First-principles data

r2SCAN predicts that a CaCu2ZrO4(100) slab in Pbcm has a surface energy of 0.76 J/m².

r2SCAN0 predicts that Er6MnAl5O18 in P-1 has a formation energy of -3.65 eV per atom.

HSE06 predicts that pyrite-type palladium difluoride has a formation energy of -1.37 eV per atom. In the lab, it shows a formation enthalpy of -495 kJ/mol, or -1.71 eV/atom (cubic (fluorite-type)).

r2SCAN predicts that a neutral oxygen monovacancy in NaSr3Ti4O12 in Im-3m has a change of the net moment by a vacancy of 0.00 μB.